Simulation summary

According to GGA-PBEsol, the (11-20) surface of YLuO3 (P63/mmc) (7.3 Å film) has a surface energy per unit area of 1.3 J/m². According to GGA-PBEsol, WMoGe₂Si₂(110) surface (C2/m) (6.0 Å thick film) has a surface energy per unit area of 2.1 J/m². According to GGA-PBEsol, In₂AlSb₂As(010) surface (Imm2) (6.6 Å thick film) has a surface energy per unit area of 0.5 J/m². In experiments on Nb (Im-3m), the mean surface energy is 2.1 J/m² (high temperature, printed temperature unit doubtful). According to EAM (force field), the (001) surface of Nb (Im-3m) (16.5 Å film) has a surface energy per unit area of 2.4 J/m².